The neutral nitrogen vacancy (site 4 of 5) in monoclinic Nb5WCN5 in Cm, monoclinic (36-atom supercell, referenced to the pure elements) was studied in HSE06 hybrid DFT (remark: doubtful: it includes the strain energy of another functional's geometry), where its ΔE_f equals 2.83 eV.